First-principles data

Q: What does optB88-vdW give for Ba2AuAg3Sn4 in P-4m2?
A: The D(E) averaged from about 0.4 eV below to about 0.4 eV above EF is 0.495 states/eV per atom.

Task: estimate the optB88-vdW result for Cu substituting for Au in Ba2CaAu in P4/mmm (1 in 8).
Answer: D(E) averaged from about 0.4 eV below to about 0.4 eV above EF 1.015 states/eV per atom

Task: estimate the DFT (PBEsol) result for a neutral yttrium monovacancy (V(Y)) (next to 2 Ge, 1 S and 3 Se) in ordered Y3GeSe1.5S0.5 in P-1 (36-atom supercell).
Answer: D(E) averaged from about 0.4 eV below to about 0.4 eV above EF 0.284 states/eV per atom

Task: estimate the r²SCAN+SOC result for a neutral arsenic monovacancy (V(As)) in As2CuO2Y2Zn in P-4m2 (32-atom supercell).
Answer: D(E) averaged from about 0.4 eV below to about 0.4 eV above EF 0.201 states/eV per atom

Task: estimate the SCAN+rVV10 result for neutral antisite vanadium on the phosphorus sublattice (9-fold site) in NiPV in P-62m (27-atom supercell).
Answer: D(E) averaged from about 0.4 eV below to about 0.4 eV above EF 0.874 states/eV per atom

Q: What does optPBE-vdW give for neutral antisite indium on the iridium sublattice (In(Ir)) (4-fold site) in In2Ir2Sr in P4/nmm (30-atom supercell)?
A: The D(E) averaged from about 0.4 eV below to about 0.4 eV above EF is 0.481 states/eV per atom.

Task: estimate the r2SCAN meta-GGA result for neutral antisite tantalum on the titanium sublattice (Ta(Ti)) in NbTa4Ti2 in P-1 (35-atom supercell).
Answer: D(E) averaged from about 0.4 eV below to about 0.4 eV above EF 1.321 states/eV per atom

Task: estimate the BEEF-vdW result for A7 antimony.
Answer: D(E) averaged from about 0.4 eV below to about 0.4 eV above EF 0.194 states/eV per atom

Q: What does r²SCAN+SOC give for Se substituting for S (site 3 of 4) in HfZr2TaS8 in C2/m (1 in 16)?
A: The D(E) averaged from about 0.4 eV below to about 0.4 eV above EF is 0.286 states/eV per atom.

Task: estimate the r²SCAN+D3(BJ) result for neutral antisite tantalum on the molybdenum sublattice (Ta(Mo)) (site 2 of 2) in ordered TaMoS3.5Te0.5 in P3m1 (36-atom supercell).
Answer: D(E) averaged from about 0.4 eV below to about 0.4 eV above EF 0.470 states/eV per atom

Q: What does HSE06 hybrid DFT give for ordered TiTa0.75Nb0.25C2 in P-1?
A: The D(E) averaged from about 0.4 eV below to about 0.4 eV above EF is 0.242 states/eV per atom.

Task: estimate the HSE06 hybrid DFT result for Ir substituting for Co (8-fold site) in Co3Cu2Al8 in Cmmm (1 in 6).
Answer: D(E) averaged from about 0.4 eV below to about 0.4 eV above EF 0.242 states/eV per atom

Q: What does MS-B86bl give for aluminum at the silicon position (Al(Si)) (site 5 of 5) in Si10TiW4 in I4/mmm (5% Al doping)?
A: The D(E) averaged from about 0.4 eV below to about 0.4 eV above EF is 0.226 states/eV per atom.

Q: What does r2SCAN meta-GGA give for aluminum at the tin position (Al(Sn)) (site 1 of 3) in Ba2CuSn4Zn3 in C222 (1 out of 12) (remark: doubtful)?
A: The D(E) averaged from about 0.4 eV below to about 0.4 eV above EF is 0.312 states/eV per atom.

Task: estimate the r²SCAN+SOC result for a neutral palladium monovacancy (V(Pd)) (4-fold site) in CuPd5Se8 in I-4m2 (28-atom supercell).
Answer: D(E) averaged from about 0.4 eV below to about 0.4 eV above EF 0.472 states/eV per atom

Q: What does r2SCAN meta-GGA give for Zr2TaWSi2 in Pmn21?
A: The D(E) averaged from about 0.4 eV below to about 0.4 eV above EF is 0.273 states/eV per atom.

Task: estimate the HSE06 hybrid DFT result for Cu substituting for Mg in Mg2ScPd2 in P-3m1 (1 in 12).
Answer: D(E) averaged from about 0.4 eV below to about 0.4 eV above EF 0.432 states/eV per atom

Task: estimate the DFT (PBEsol) result for a neutral platinum monovacancy (V(Pt)) (site 3 of 3) in Ga3La2Pt4Y in C222 (30-atom supercell).
Answer: D(E) averaged from about 0.4 eV below to about 0.4 eV above EF 0.710 states/eV per atom

Q: What does HSE06 hybrid DFT give for Al5As3InP3 in P3m1?
A: The D(E) averaged from about 0.4 eV below to about 0.4 eV above EF is 0.157 states/eV per atom.

Q: What does r2SCAN meta-GGA give for barium at the potassium position (Ba(K)) in potassium hexafluorotechnetate(IV) (K2TcF6) in P-3 (1 out of 6) (remark: doubtful: the average over energy may be far from the value at the Fermi level itself, and can even change the other way)?
A: The D(E) averaged from about 0.4 eV below to about 0.4 eV above EF is 0.922 states/eV per atom.

Q: What does r²SCAN+rVV10+SOC give for S substituting for Se (site 3 of 7) in TiMo3Se7Te in P1 (1 in 14)?
A: The D(E) averaged from about 0.4 eV below to about 0.4 eV above EF is 0.344 states/eV per atom.

Task: estimate the TM result for cobalt at the platinum position (Co(Pt)) in Al3CuNi3Pt in P4mm (1 out of 4).
Answer: D(E) averaged from about 0.4 eV below to about 0.4 eV above EF 0.469 states/eV per atom

Q: What does HISS give for neutral antisite aluminum on the zirconium sublattice (Al(Zr)) in AlNZr2 in R-3m (52-atom supercell)?
A: The D(E) averaged from about 0.4 eV below to about 0.4 eV above EF is 0.306 states/eV per atom.

Q: What does DFT (PBEsol) give for P substituting for Te in ZrTe in P-6m2 (1 in 18)?
A: The D(E) averaged from about 0.4 eV below to about 0.4 eV above EF is 0.338 states/eV per atom.